Calculated properties

Within r²SCAN+rVV10, InSc₂TlS₄ (space group P6̄m2, no. 187) is found to have a net magnetic moment of 0.00 μB per atom.
Sn₂Cu₈S₉ (space group P1, no. 1) was studied in DFT (r2SCAN), where its net magnetic moment equals 0.00 μB per atom.
BeCdSiSe₄ (space group I4̄, no. 82) was studied in DFT (r2SCAN), where its net magnetic moment equals 0.00 μB per atom.
Within DFT (r2SCAN), ordered Cs₀.₅Rb₀.₅BaF₃ (space group P2₁/m, no. 11) is found to have a net magnetic moment of 0.00 μB per atom.
Within r²SCAN+rVV10, IrB2 (space group R-3m) is found to have a net magnetic moment of 0.00 μB per atom.
AgPd₂Sc₃Gd₃ (space group P6̄2m, no. 189) was studied in DFT-PBE, where its net magnetic moment equals 2.53 μB per atom.
Within r²SCAN+rVV10, Cu2ZnSiS4 (space group Pnma) is found to have a net magnetic moment of 0.00 μB per atom.
Within DFT (r2SCAN), GdS (space group Fm-3m) is found to have a net magnetic moment of 0.00 μB per atom.
Within DFT-PBEsol, nickel monoboride (NiB) (space group Cmcm, no. 63) is found to have a net magnetic moment of 0.00 μB per atom.
h-BN (space group P63/mmc) was studied in r²SCAN+rVV10, where its net magnetic moment equals 0.00 μB per atom.
Ga₂BeAs₂I₂ (space group P4̄2₁m, no. 113) was studied in r²SCAN+rVV10, where its net magnetic moment equals 0.00 μB per atom.
Within DFT (r2SCAN), AcPdP (space group Immm) is found to have a net magnetic moment of 0.00 μB per atom.
Within r²SCAN+rVV10, CdPbTeO₆ (space group P312, no. 149) is found to have a net magnetic moment of 0.00 μB per atom.
AlO(OH) (space group Cmc21) was studied in r²SCAN+rVV10, where its net magnetic moment equals 0.00 μB per atom.
Within DFT-PBE, rock-salt yttrium monosulphide is found to have a net magnetic moment of 0.00 μB per atom.
Within DFT (r2SCAN), Al4SiO4 (space group Cmc21) is found to have a net magnetic moment of 0.00 μB per atom.
Ta₄ZrC₅ (space group I4/m, no. 87) was studied in DFT (r2SCAN), where its net magnetic moment equals 0.00 μB per atom.
BiAu₂Pd₇ (space group C2/m, no. 12) was studied in r²SCAN+rVV10, where its net magnetic moment equals 0.00 μB per atom.
PtHoAs (space group P6₃/mmc, no. 194) was studied in DFT (r2SCAN) (remark: 4f moments left out), where its net magnetic moment equals 0.00 μB per atom.
Within DFT (r2SCAN), Na3VOS3 (space group Cmc21) is found to have a net magnetic moment of 0.00 μB per atom.
Within DFT (r2SCAN), Au₂Ba (space group P6/mmm, no. 191) is found to have a net magnetic moment of 0.00 μB per atom.
OsRe (space group Pmma, no. 51) was studied in DFT-PBE, where its net magnetic moment equals 0.00 μB per atom.
Within r²SCAN+rVV10, Ir₂RbP₂ (space group I4/mmm, no. 139) is found to have a net magnetic moment of 0.00 μB per atom.
Within DFT (r2SCAN), AgYSe₂ (space group P2₁2₁2₁, no. 19) is found to have a net magnetic moment of 0.00 μB per atom.
Cs4Sn2(O2)F10 (space group C2/m) was studied in r²SCAN+rVV10, where its net magnetic moment equals 0.00 μB per atom.
Within r²SCAN+rVV10, ZrRh (space group Pm-3m) is found to have a net magnetic moment of 0.00 μB per atom.
ThCO (space group C2/m, no. 12) was studied in r²SCAN+D4, where its net magnetic moment equals 0.00 μB per atom.
alpha-NaFeO2-type SrHfN2 (space group R-3m) was studied in DFT (r2SCAN), where its net magnetic moment equals 0.00 μB per atom.
Ba2YVO6 (space group Fm-3m) was studied in DFT (r2SCAN), where its net magnetic moment equals 0.00 μB per atom.
tetragonal sodium tetrathioantimonate (space group P4̄2₁c, no. 114) was studied in r²SCAN+rVV10, where its net magnetic moment equals 0.00 μB per atom.
Within DFT (r2SCAN), HfInS₂ (space group R3̄m, no. 166) is found to have a net magnetic moment of 0.00 μB per atom.
InLa₄Te₃ (space group Pm3̄m, no. 221) was studied in r²SCAN+rVV10, where its net magnetic moment equals 0.00 μB per atom.